{"formula": "Cs2 I4 Se1", "sg": "I4/mmm", "xc": "DD-RSH-CAM", "calculated smallest direct gap [eV]": 3.653}
{"formula": "Ca1 Mg1 Sr1 Te3", "sg": "C2/c", "xc": "HSE06", "calculated smallest direct gap [eV]": 2.578}
{"formula": "Ag2Ga2SSe3", "sg": "C2", "case": "-0.8% biaxial strain in the (001) plane", "xc": "HSE06", "calculated smallest direct gap [eV]": 1.612, "energy relative to the unstrained cell [meV/atom]": 0.771, "mean in-plane stress, positive in tension [GPa]": -0.634}
{"formula": "lithium indium oxide (LiInO₂)", "sg": "R3̄m", "xc": "r2SCAN", "calculated smallest direct gap [eV]": 3.209}